DFT results

At the RPBE energies in a Boltzmann average over cells with 0 to 3 CO level, Ir(111) with a surface layer of Rh3Au (T = 110 °C, strain = +1.5%) shows a CO coverage θ of 0.50 ML. At the RPBE energies in a Boltzmann average over cells with 0 to 3 CO level, Pd-covered Ru(0001) held at 90 °C shows a CO coverage θ of 0.25 ML.